compound	space group	case	functional	result
PbSnSi4Ge6	Pm, No. 6	-1.5% biaxial strain in the (010) plane	r2SCAN	distance from germanium to the furthest atom in its first coordination sphere 2.682 Å; perpendicular strain ε_⊥ along the (010) normal 0.747 %
SiGe	Cm	at 1 GPa	PBEsol	distance from germanium to the furthest atom in its first coordination sphere 2.449 Å; volume strain ε_V -1.179 %
ordered NiGe0.5Si0.5	P21/m, No. 11	-1% biaxial strain in the (001) plane	PBEsol	distance from germanium to the furthest atom in its first coordination sphere 2.745 Å; perpendicular strain ε_⊥ along the (001) normal 1.063 %
SnGe3S4	Pm	-1% uniaxial strain along [100]	PBEsol	distance from germanium to the furthest atom in its first coordination sphere 3.024 Å; average lateral strain 0.245 %
Si2GeO6	C222, No. 21	-1% biaxial strain in the (001) plane	r2SCAN	distance from germanium to the furthest atom in its first coordination sphere 1.725 Å; perpendicular strain ε_⊥ along the (001) normal 1.220 %
Pb5Ge3O8	Cm, No. 8	-3% biaxial strain in the (010) plane	rev-vdW-DF2	distance from germanium to the furthest atom in its first coordination sphere 1.970 Å; perpendicular strain ε_⊥ along the (010) normal 1.105 %
Ni3PtGe4	Pmc21, No. 26	+1.5% uniaxial strain along [100]	LDA	distance from germanium to the furthest atom in its first coordination sphere 2.957 Å; average lateral strain -0.574 %
Ge2SiN4	P21/m, No. 11	+2% uniaxial strain along [001]	PBE	distance from germanium to the furthest atom in its first coordination sphere 1.882 Å; average lateral strain -0.551 %
ordered Sn0.75Ge0.25O2	Immm, No. 71	+1% biaxial strain in the (100) plane	r2SCAN	distance from germanium to the furthest atom in its first coordination sphere 1.990 Å; perpendicular strain ε_⊥ along the (100) normal -0.640 %
NiPdGe2	Pmn21, No. 31	-1.2% biaxial strain in the (001) plane	PBEsol	distance from germanium to the furthest atom in its first coordination sphere 2.850 Å; perpendicular strain ε_⊥ along the (001) normal 1.472 %
Sn2SiGeO8	P1	+1.6% biaxial strain in the (010) plane	PBEsol	distance from germanium to the furthest atom in its first coordination sphere 1.751 Å; perpendicular strain ε_⊥ along the (010) normal -1.090 %
NiPt2Ge2	Amm2, No. 38	-	PBE	distance from germanium to the furthest atom in its first coordination sphere 2.743 Å